With DFT-r2SCAN, we obtain for interstitial Li in ZnInGaO4 in R3m (ordered model, charge +1) a lithium–oxygen distance for the 3 closest oxygen neighbors of 1.99 Å, a k_stretch(Li–O) for the 3 nearest O atoms of 1.1 eV/Å², a lithium–zinc distance for the 3 closest zinc neighbors of 2.40 Å, a k_stretch(Li–Zn) for the 3 nearest Zn atoms of 2.9 eV/Å², a lithium–oxygen separation for the 4th to 6th closest neighbouring oxygen atoms of 2.50 Å and a radial spring constant between lithium and the 4th to 6th closest oxygen atoms of -1.0 eV/Å².